Computed values

Compound & Symmetry & Case & Functional & Remark & WF [eV] & measured \\
\hline
Hf₂TiS₂Se₄ & - & point defect As_S in a sheet, 1 out of 6 & r2SCAN meta-GGA & doubtful & 5.99 & - \\
TaB2 & I41/amd & (100) surface, 9.5 Å film & r²SCAN+D3(BJ)+SOC & - & 5.06 & TaB2 (P6/mmm): work function = 4.09 eV (298 K) \\
trigonal CuAs₂Se & #156 & freestanding sheet, number of layers: 1 & DFT-LDA & doubtful & 4.59 & - \\
Mg₃PtPd & - & thin film exposing the (001) face, t_film ≈ 9 Å, surface ∥ parent {110}_tet & r2SCAN meta-GGA & - & 4.14 & - \\
MgTeMoO₆ & - & vanadium-on-Mo substitution in a sheet, 1 out of 4 & BEEF-vdW & doubtful & 8.13 & - \\
Fe2Pd5 & C2/c & (001) surface, 3.5 Å film & GGA-PBEsol & - & 4.51 & - \\
MnCuGa & - & thin film exposing the (112̄0) face, film thickness ~8 Å & HISS & doubtful & 4.63 & - \\
TiMnSb & Pnma & (010) surface, 7.6 Å film & r²SCAN+rVV10 & doubtful & 4.14 & - \\